Formula & Symmetry & Theory & Result \\
\hline
C$_7$H$_{10}$BrNO$_4$S & P$\bar{1}$, triclinic & r²SCAN+rVV10 & valence-band hole effective mass at an angle of 5° to a 2.5 m0; hole mass 8° off the (010) normal 12 m0; valence-band hole effective mass at an angle of 8° to c 28 m0 \\
Ba$_2$La$_2$Si$_4$O$_{13}$ & P$\bar{1}$, triclinic & r2SCAN meta-GGA & hole mass 11° off [101] 13 m0; hole mass 27° off [10$\bar{1}$] 20 m0; hole mass 18° off the (010) normal 40 m0 \\
C$_4$H$_6$O$_6$Zn & P2$_1$/c, monoclinic & r²SCAN+rVV10 & valence-band hole effective mass at an angle of 12° to c 2.7 m0; effective hole mass along a direction tilted 12° from the normal to the b–c plane 4.1 m0 \\
TlSrAsS4 & P21/m & r²SCAN+rVV10 & b-axis hole mass m$_h$,b 0.70 m0; hole effective mass at 6° from the c* axis 0.93 m0; valence-band hole effective mass at an angle of 6° to a 1.5 m0 \\
KB5O7(OH)2·H2O & P21/c & r²SCAN+rVV10 & hole mass 15° off [10$\bar{1}$] 14 m0; b-axis hole mass m$_h$,b 14 m0; effective hole mass along a direction tilted 22° from the normal to the b–c plane 35 m0 \\
strontium lanthanum silver selenide (SrLaAgSe$_3$) & P2$_1$/m, monoclinic & r²SCAN+rVV10 & b-axis hole mass m$_h$,b 0.29 m0; a-axis hole mass m$_h$,a 1.6 m0; hole effective mass perpendicular to the ab plane 4.7 m0 \\
Sr(NH$_3$)$_2$Br$_2$ & C2/m, monoclinic & r²SCAN+rVV10 & hole mass 17° off [101] 2.1 m0; b-axis hole mass m$_h$,b 3.8 m0; hole mass 25° off [10$\bar{1}$] 5.4 m0 \\
rubidium thallium mercury fluoride (RbTlHg$_2$F$_8$) & P2/m, monoclinic & r2SCAN meta-GGA & b-axis hole mass m$_h$,b 2.3 m0; hole mass 3° off [101] 7.1 m0; hole mass 24° off [10$\bar{1}$] 27 m0 \\
cesium strontium fluoride (Cs$_4$SrF$_6$) & R$\bar{3}$c, rhombohedral & r2SCAN meta-GGA & valence-band hole effective mass within the ab plane 21 m0; effective mass of holes in the c direction 2.6 m0 \\
K$_2$Zn$_2$Si$_8$O$_{19}$ & C2, monoclinic & r2SCAN meta-GGA & b-axis hole mass m$_h$,b 3.9 m0 \\
BeMnSi$_2$O$_6$ & C2/c, monoclinic & r²SCAN+U & valence-band hole effective mass at an angle of 3° to c 9.7 m0 \\
Rb3Mn2PdCl9 & P-3m1 & r²SCAN+U+rVV10 & valence-band hole effective mass within the ab plane 5.2 m0 \\
Co$_7$O$_2$(AsO$_6$)(AsO$_4$) & Imma, orthorhombic & r²SCAN+U & a-axis hole mass m$_h$,a 9.4 m0; b-axis hole mass m$_h$,b 16 m0; effective mass of holes in the c direction 42 m0 \\
NaTaSb$_2$O$_8$ & Cmmm, orthorhombic & r2SCAN meta-GGA & b-axis hole mass m$_h$,b 2.0 m0; a-axis hole mass m$_h$,a 2.4 m0; effective mass of holes in the c direction 2.8 m0 \\
rhombohedral Ca$_3$SiO$_5$ & - & r2SCAN meta-GGA & valence-band hole effective mass within the ab plane 16 m0; effective mass of holes in the c direction 1.7 m0 \\
C$_{19}$H$_{15}$N$_3$O$_2$ & P$\bar{1}$, triclinic & r²SCAN+rVV10 & hole mass 10° off [110] 8.9 m0; hole mass 2° off [1$\bar{1}$0] 16 m0 \\
K$_2$AtCl & R$\bar{3}$m, rhombohedral & r²SCAN+rVV10 & valence-band hole effective mass within the ab plane 1.4 m0 \\
Bi(SO$_3$)F & P2$_1$/m, monoclinic & r2SCAN meta-GGA & hole effective mass perpendicular to the bc plane 1.1 m0; effective mass of holes in the c direction 3.5 m0; b-axis hole mass m$_h$,b 4.3 m0 \\
LiAl(PO$_4$)(OH) & P$\bar{1}$, triclinic & r2SCAN meta-GGA & hole mass 17° off [1$\bar{1}$1] 2.0 m0; hole mass 11° off [111] 6.6 m0; hole mass 16° off [10$\bar{1}$] 16 m0 \\
Ac$_2$ZrN$_2$S$_2$ & I4/mmm, tetragonal & r2SCAN meta-GGA & valence-band hole effective mass within the ab plane 0.32 m0; effective mass of holes in the c direction 9.4 m0 \\
barium strontium tin oxide (BaSr$_3$Sn$_4$O$_{12}$) & Pm, monoclinic & r2SCAN meta-GGA & hole effective mass along [101] 1.8 m0; b-axis hole mass m$_h$,b 2.1 m0; hole effective mass along [10$\bar{1}$] 2.8 m0 \\
Ba$_4$(HF$_2$)(PF$_6$)$_3$F$_4$ & P$\bar{1}$, triclinic & r2SCAN meta-GGA & a-axis hole mass m$_h$,a 1.4 m0 \\
bismuth titanium niobium oxide (Bi$_3$TiNbO$_9$) & I4mm, tetragonal & r2SCAN meta-GGA & valence-band hole effective mass within the ab plane 0.90 m0 \\
cesium magnesium nickel chloride (Cs$_2$MgNiCl$_6$) & P$\bar{3}$m1, trigonal & r²SCAN+U+rVV10 & valence-band hole effective mass within the ab plane 2.5 m0; effective mass of holes in the c direction 10 m0 \\
Na2NbI6 & R-3 & r²SCAN+rVV10 & valence-band hole effective mass within the ab plane 2.0 m0; effective mass of holes in the c direction 2.0 m0 \\
Tl$_2$CdBr$_3$F & Immm, orthorhombic & r²SCAN+rVV10 & a-axis hole mass m$_h$,a 0.54 m0; b-axis hole mass m$_h$,b 0.55 m0; effective mass of holes in the c direction 1.2 m0 \\
C$_{14}$H$_{32}$I$_4$P$_2$Se$_2$ & P$\bar{1}$, triclinic & r²SCAN+rVV10 & effective mass of holes at 2° to the b-axis 0.92 m0; valence-band hole effective mass at an angle of 7° to a 23 m0 \\
yttrium indium chloride (Y$_2$InCl$_7$) & Pnma, orthorhombic & r²SCAN+rVV10 & b-axis hole mass m$_h$,b 1.2 m0; effective mass of holes in the c direction 18 m0; a-axis hole mass m$_h$,a 27 m0 \\
ZnPdP2O7 & Imma & r2SCAN meta-GGA & a-axis hole mass m$_h$,a 0.29 m0; effective mass of holes in the c direction 11 m0; b-axis hole mass m$_h$,b 36 m0 \\
barium chromium sulfide (BaCr$_2$S$_4$) & Pmmn, orthorhombic & r2SCAN meta-GGA & a-axis hole mass m$_h$,a 4.9 m0; effective mass of holes in the c direction 6.9 m0; b-axis hole mass m$_h$,b 32 m0 \\
CsCm(SeO4)2 & P-3 & r2SCAN meta-GGA & valence-band hole effective mass within the ab plane 12 m0 \\
La(SH)$_2$Br & P2$_1$/m, monoclinic & r2SCAN meta-GGA & b-axis hole mass m$_h$,b 0.60 m0; hole mass 3° off [10$\bar{1}$] 1.2 m0; hole mass 4° off [101] 1.6 m0 \\